First-principles data

## BaCa2Mg (P4/mmm), In substituting for Mg, 1 in 8
r2SCAN+D3(BJ)-ATM+SOC results
substitutional energy: -1.16 eV

## filled beta-Mn-type Mo3Pd2N(001) slab, 8.5 Å film
r2SCAN+SOC results
remark: doubtful: it includes the strain energy of another functional's geometry
specific surface energy: 2.74 J m⁻²

## Sr2MgAu4Ge3 (P-4m2, no. 115), point defect Ag_Au (site 1 of 3), 1 in 16
HSE results
substitutional energy: 0.35 eV

## Sc2Ni6B(111) slab (Fm-3m, no. 225), 17.3 Å film
LDA results
remark: doubtful: it includes the strain energy of another functional's geometry
specific surface energy: 1.96 J m⁻²

## Tl3CdSb (P2_1/m, no. 11)
rMS-RPBEl results
DOS within ~0.4 eV of E_F: 0.418 states/eV per atom

## RuRh2Pt(100) slab (I-4m2, no. 119), 5.7 Å film
PET-OMAD-S (machine-learned potential) results
specific surface energy: 2.66 J m⁻²

## Co2Pt3Ni4 (C2/m), neutral Pt vacancy (next to 3 Co, 7 Ni and 2 Pt), 36-atom cell
GGA-PBEsol results
DOS within ~0.4 eV of E_F: 1.254 states/eV per atom
spin polarization around the Fermi energy: -53.37 %
net spin magnetization integrated over the cell: 29.53 Bohr magnetons
largest local spin magnetic moment μ_spin: 1.929 Bohr magnetons

## PbSnSSe (Cm), (010) surface, 18.8 Å film
HSE results
E_vac − E_CBM: 3.53 eV

## Nb3V2Tl (Cmmm)
r²SCAN results
average distance between Nb and its 2 nearest neighbours: 2.648 Å

## Pb4CdS3Se2(100) slab (I4mm, no. 107), 6.3 Å film
TASK results
vacuum work function: 3.68 eV

## CsSbF4 (C2), (100) surface, 15.1 Å film
HSE results
calculated smallest valence-to-conduction band gap at the same k-point: 5.734 eV

## PdPt3P2Te6 (C2/m, no. 12)
optB88-vdW results
DOS within ~0.4 eV of E_F: 0.359 states/eV per atom

## ordered Mg0.4Cd0.6Se0.4Te0.6(010) slab (Cm, no. 8), 6.7 Å film
GGA-PBEsol results
calculated smallest valence-to-conduction band gap at the same k-point: 1.844 eV

## Pt2Si (P31m)
rev-vdW-DF2 results
DOS within ~0.4 eV of E_F: 0.194 states/eV per atom

## Mg2Pb2Se3Te (P1), neutral Mg-on-Pb antisite (next to 5 Se and 1 Te), 32-atom cell, from the pure elements
HSE results
remark: doubtful: it includes the strain energy of another functional's geometry
formation enthalpy: -1.29 eV

## Nb2Ru6B (Fm-3m), Ta substituting for Nb, 1 in 8
r²SCAN results
unit cell dimension a: 7.900 Å
⟨d⟩ from the doped site to its 12 NNs: 2.792 Å
relative change in volume per atom: -0.016 %

## MgZn4SeTe4 (Cm)
LDA results
harmonic average of the effective mass of holes over crystal directions: 0.205 m_e

## chalcopyrite-type ZnGeP2
r²SCAN results
unit cell dimension a: 5.451 Å
lattice constant c: 10.72 Å
observed: a = 5.465 Å

## Sc4TiIn5 (P4/mmm, no. 123)
GGA-PBEsol results
Θ_D (elastic): 325.5 K

## LiSr2RuO6(100) slab (I4/m, no. 87), 8.2 Å film
r²SCAN results
average nearest-neighbor distance: 1.984 Å
minimum distance between any two atoms: 1.742 Å

## Mo3IrPtAl3 (P3, no. 143)
HSE results
heat of formation: -0.28 eV atom⁻¹

## Ti6N2O(10-10) slab (P-31m, no. 162), 8.9 Å film
r2SCAN+D3(BJ)-ATM results
vacuum work function: 3.11 eV

## Cu2I4BrCl (Pm)
LDA results
heat of formation: -0.70 eV atom⁻¹

## NaTaBr6 (C2/m), sheet, 2 layers
HISS+SOC results
calculated smallest valence-to-conduction band gap at the same k-point: 3.346 eV

## Y2Rh3Si (P6_3/mmc, no. 194), neutral point defect Rh_Y, 36-atom cell, from the pure elements
GGA-PBEsol results
formation enthalpy: 1.79 eV

## CaMgCu2P2(11-20) slab (P-3m1, no. 164), 5.9 Å film
HSE results
IP: 4.18 eV

## CaAu6Zn6 (P6/mmm), neutral Zn-on-Au antisite (14-fold site), 39-atom cell
HSE results
DOS within ~0.4 eV of E_F: 0.286 states/eV per atom

## Sc2Mn2CSi2 (I4/mmm), (100) surface, 3.8 Å film
r²SCAN results
vacuum work function: 3.61 eV

## Pb7SSe2Te4 (P1), neutral Pb interstitial, 28-atom cell
LDA results
calculated ε(lowest unoccupied) − ε(highest occupied): 0.000 eV

## ordered In0.2Ga0.8P0.8As0.2(11-20) slab (R3m, no. 160), 7.9 Å film
PBEsol+D3(BJ) results
E_vac − E_CBM: 3.99 eV

## Bi2O2Te (I4/mmm, no. 139), point defect Hf_Bi, 1 in 10
GGA-PBEsol results
calculated ε(lowest unoccupied) − ε(highest occupied): 0.000 eV

## Zr5SnGe2 (Fmmm), Sb substituting for Ge, 1 in 8
GGA-PBEsol results
DOS within ~0.4 eV of E_F: 0.917 states/eV per atom